At the r²SCAN level, a Zn atom (bonded to 4 O at 1.89 to 2.16 Å) in amorphous mixed oxide of indium, gallium and zinc in the atomic proportions 3:1:2 (quenched, defect-free, sample ID 7) (remark: such values missed their lab check; a learned potential made the glass; the sign means little, as η is near 1) shows a quadrupole coupling C_Q of ⁶⁷Zn of -29.1 MHz and a field-gradient asymmetry η of 0.94. According to scalar-relativistic CCSD(T), an isolated pair of neutral As and Hf atoms (lowest electronic state found, relative to the separate atoms) (remark: not checked against measurements; lacks spin-orbit coupling, which matters here) has an interaction energy (1 Å apart) of 183.1 eV, an interaction energy (1.1 Å apart) of 116.2 eV, an interaction energy (1.2 Å apart) of 74.48 eV, an interaction energy (1.4 Å apart) of 31.08 eV, an interaction energy (1.5 Å apart) of 19.34 eV and an interaction energy (1.6 Å apart) of 11.40 eV. At the r2SCAN+rVV10 level, one NH3 molecule in amorphous Si$_{46}$N$_{32}$C$_{26}$H$_{28}$ (SiCN:H, [H] = 21 at.%) (transition structure at the bottleneck site of one cell, centred 1.05 Å from the nearest atom of the original gas-free glass, encircled by 7 Si, 5 C and 2 N ring atoms, nearest contact hydrogen to hydrogen at 1.61 Å) (remark: the glass is a bond-switching model; for the intact gas, which may also react with the glass; one of the path's saddles is unconfirmed, so the barrier may be too low; a lower path may be missing) shows a harmonic wavenumber of the guest with the glass held still (highest mode) of 3670 cm-1, a harmonic wavenumber of the guest with the glass held still (2nd highest mode) of 3510 cm-1, a harmonic wavenumber of the guest with the glass held still (3rd highest mode) of 3400 cm-1, a harmonic wavenumber of the guest with the glass held still (4th highest mode) of 1720 cm-1, a harmonic wavenumber of the guest with the glass held still (5th highest mode) of 1620 cm-1 and a harmonic wavenumber of the guest with the glass held still (6th highest mode) of 1220 cm-1. At the ωB97M-V//ωB97X-D3(BJ) level, the gas-phase dissociative ionization e⁻ + GeH3(NHtBu) → GeH2(NHtBu) + H⁺ + 2 e⁻ (remark: not checked against measurements) shows a thermochemical threshold energy at 0 K of 16.82 eV. According to PBEsol + spin-orbit coupling + Landauer transport, the Σ11 (77-1)/(-5-57)[1-10] asymmetric tilt grain boundary in fcc Ir (remark: the same calculation in r2SCAN missed its lab check; may not be converged) has a specific resistance of 0.581 fΩ m², a mean electron reflection probability (incident from the (77-1) grain) of 53.2 %, a mean electron reflection probability (incident from the (-5-57) grain) of 51.3 % and a Landauer conductance per area of 0.8995 ×10¹⁵ S/m². According to DD-PBE0 on HSE06 geometries, an arsenic dopant on a gallium site (As$_\text{Ga}$) in wurtzite gallium(III) nitride (charge +1, spin 1/2, about C3v symmetry, nucleus: N with 4 Ga at 1.93 to 1.95 Å, 3.05 Å from the atom with the most spin, mean of 3 alike) (remark: this charge is never the stable one) has an isotropic ¹⁴N hyperfine coupling a of 5.24 MHz, an axial ¹⁴N hyperfine coupling b (A∥ = a + 2b) of 0.61 MHz, a quadrupole coupling eQVzz/h of ¹⁴N of -0.16 MHz and a net spin on the atom (in its Voronoi cell) of 0.012 electrons. According to r2SCAN+rVV10, the reaction [C6H5N]H* + Hf(MeCp)2Me(OMe) → [C6H5N]Hf(MeCp)2(OMe)* + CH4 (Hf(MeCp)2Me(OMe) = methoxo(methyl)bis(methylcyclopentadienyl)hafnium) at a full inhibitor layer of aniline (bound by aniline → C6H6N* + ½ H2; 2.0 per nm²) on clean W(110) surface (1.48 nm² supercell) (remark: a spectator ligand has slipped on or left its metal) has a Bader charge of the reacting N atom at the transition state of -1.32 e, a Bader charge of the reacting H atom at the transition state of 0.33 e, a Bader charge of the reacting Hf atom at the transition state of 2.37 e and a Bader charge of the reacting C atom at the transition state of -0.45 e. At the transition-state theory on r2SCAN+rVV10 level, 3-hexyne adsorbed on clean Cu(111) surface (0.88 nm² supercell) shows a Arrhenius activation energy of molecular desorption (250 °C) of 1.86 eV, a log10 of the prefactor of molecular desorption in s⁻¹ (250 °C) of 18.7, a log10 of the rate constant of molecular desorption in s⁻¹ (150 °C) of -3.5, a log10 of the rate constant of molecular desorption in s⁻¹ (250 °C) of 0.7, a log10 of the rate constant of molecular desorption in s⁻¹ (350 °C) of 3.6 and a log10 of the rate constant of molecular desorption in s⁻¹ (450 °C) of 5.6. At the ωB97M-V/SMD//B3LYP-D4 with 12 explicit outer waters level, SnF$_{2}$(OH)$_{3}$(H$_{2}$O)⁻ (aq) (octahedral, S = 0) shows a total intrinsic atomic orbital charge on the outer waters of -0.23 e. At the r2SCAN+rVV10 level, a freestanding (100)-oriented film of rocksalt MgO (Fm-3m, 8 cation layers thick) (2×2 supercell, 4 H$_{2}$O adsorbed on each surface per 35 Å² cell) (remark: not checked against measurements; sensitive to the arrangement of H) shows a magnitude of the difference between its faces' vacuum levels of 0.00 eV and a change in ionisation energy from the bare film (from the bulk band edge, mean of both faces) of -0.48 eV. At the r2SCAN+rVV10 level, nitrogen atom adsorbed on an amorphous InGaZnO$_{4}$ film surface with 6.9 × 10¹⁴ OH/cm² (coverage of 0.86 nm⁻²) (remark: one small patch, and a learned potential made the glass; the surface is metastable, as it has a lower form; a bond of the surface opens) shows a shortest bond from adsorbate N to surface Ga of 1.98 Å, a shortest bond from adsorbate N to surface Zn of 1.91 Å and a shortest bond from adsorbate N to surface O of 1.36 Å. According to r2SCAN+rVV10, the reaction Ru(tmm)(CO)3 → Ru(tmm)(CO)2* + CO (Ru(tmm)(CO)3 = tricarbonyl(trimethylenemethane)ruthenium) on wurtzite CoO(0001) with 5.7 bridging OH per nm² (a model of native cobalt oxide) (1.40 nm² supercell) (remark: not checked against measurements) has a reaction energy (from the separated reactants to the adsorbed products) of 0.40 eV, a reaction energy (from the separated reactants to the separated products) of 0.48 eV and a desorption energy of the gaseous product of 0.08 eV. At the harmonic transition-state theory on r2SCAN+rVV10//rev-vdW-DF2 level, the elementary step SiF(CH$_{3}$)$_{3}$* + * → SiF(CH$_{3}$)$_{2}$* + CH$_{3}$* on Ru(0001) (remark: the same calculation in rev-vdW-DF2 missed its lab check on barriers) shows a log10 of the forward rate constant in s⁻¹ (200 °C) of 4.8, a log10 of the forward rate constant in s⁻¹ (300 °C) of 5.8, a log10 of the forward rate constant in s⁻¹ (400 °C) of 6.4, a log10 of the backward rate constant in s⁻¹ (300 °C, per site at unit coverages) of -2.7 and a log10 of the reaction probability per collision from the gas (300 °C) of -4.5. At the r²SCAN level, an interstitial hydrogen atom complexed with platinum on a lattice site (H$_\text{i}$–Pt$_\text{Si}$) in diamond cubic silicon (q = +1, point group Cs) (remark: the structure may be metastable in r2SCAN; may depend on the cell's size and k-points) shows a bond length H-Pt (at the defect) of 1.677 Å and a net spin moment of 0 μB. According to r2SCAN on r2SCAN+rVV10 cells, silicon-rich hydrogenated amorphous silicon nitride (SiN:H) with 13% H (remark: the glass is a bond-switching model) has a static dielectric constant of 7.06 and an electronic dielectric constant of 4.07. According to r²SCAN, an O atom (bonded to 2 In, 1 Ga and 1 Zn; 3.03 Å from the defect) at interstitial H (charge +1; as a hydroxyl; nearest metals Zn at 2.5 Å, In at 2.6 Å, In at 2.7 Å, In at 2.9 Å and In at 3.2 Å) in amorphous mixed oxide of indium, gallium and zinc in the atomic proportions 2:1:1 (remark: not checked against measurements; a learned potential made the glass; without the cell's charged background, about 0.2 eV higher per unit of positive charge; with the core hole its sign may differ) has an initial-state O 1s binding-energy shift (relative to its element's mean in the defect-free film) of -0.02 eV and an initial-state O 1s binding-energy shift (relative to the same atom without the defect) of 0.10 eV.